Q: What does transition-state theory on r2SCAN+rVV10 give for the reaction O-H* + PH3 → O-PH2* + H2 on methylated amorphous SiO2 with 2.8 Si-CH3/nm² and 1.4 OH/nm² (model of SiOCH) (at a gas pressure of 10 Pa, in a 1.45 nm² simulation cell) (remark: not checked against measurements; one patch of a glass that a learned potential made; the slab may have a lower form)?
A: The log10 of the attempt frequency for desorption of the volatile product in s⁻¹ at 250 °C is 12.0 and the log10 of the desorption rate constant of the gaseous product in s⁻¹ at 250 °C is 12.6.

Task: estimate the transition-state theory on r2SCAN+rVV10 result for the reaction O-H* + GeH4 → O-GeH3* + H2 on non-crystalline HfO2 with 6.7 surface OH groups per square nanometer (at a gas pressure of 10 Pa, in a 1.19 nm² simulation cell) (remark: not checked against measurements; one patch of a glass that a learned potential made).
Answer: log10 of the attempt frequency for desorption of the volatile product in s⁻¹ at 250 °C 12.8 and log10 of the desorption rate constant of the gaseous product in s⁻¹ at 250 °C 12.9

Q: What does transition-state theory on r2SCAN+rVV10 give for the reaction Si-H* + BuSH → Si-SBu* + H2 (BuSH = butanethiol) on 4H-SiC(0001):H (one Si–H bond per topmost Si) (at a gas pressure of 10 Pa, in a 0.98 nm² simulation cell) (remark: not checked against measurements; on the hexagonally stacked one of this polytype's two terraces)?
A: The log10 of the attempt frequency for desorption of the volatile product in s⁻¹ at 250 °C is 11.4 and the log10 of the desorption rate constant of the gaseous product in s⁻¹ at 250 °C is 12.0.

Task: estimate the transition-state theory on r2SCAN+rVV10 result for the reaction Si-H* + BuPO3H2 → Si-O2P(OH)Bu* + H2 (BuPO3H2 = butylphosphonic acid) on H-passivated Si(100)-2×1 with each dimer atom bonded to one H (at a gas pressure of 10 Pa, in a 1.18 nm² simulation cell) (remark: not checked against measurements).
Answer: log10 of the attempt frequency for desorption of the volatile product in s⁻¹ at 250 °C 12.3 and log10 of the desorption rate constant of the gaseous product in s⁻¹ at 250 °C 12.7

Task: estimate the transition-state theory on r2SCAN+rVV10 result for the reaction Ge-H* + GeH4 → Ge-GeH3* + H2 on Si0.5Ge0.5(100)-(2×1), with one H on each dimer atom (1.22 nm² cell, gas at 10 Pa) (remark: not checked against measurements; one random arrangement of the alloy).
Answer: log10 of the attempt frequency for desorption of the volatile product in s⁻¹ at 250 °C 10.3 and log10 of the desorption rate constant of the gaseous product in s⁻¹ at 250 °C 11.1

Q: What does transition-state theory on r2SCAN+rVV10 give for the reaction N-H* + HBpin → N-B(pin)* + H2 (HBpin = pinacolborane) on amorphous Si3N4, surface groups: 4.3 NH2/nm² + 4.3 NH/nm² (at a gas pressure of 10 Pa, in a 1.16 nm² simulation cell) (remark: not checked against measurements; its edge-sharing tetrahedra may be unusually reactive; one patch of a glass that a learned potential made; the slab has a lower form)?
A: The log10 of the attempt frequency for desorption of the volatile product in s⁻¹ at 250 °C is 12.3 and the log10 of the desorption rate constant of the gaseous product in s⁻¹ at 250 °C is 12.6.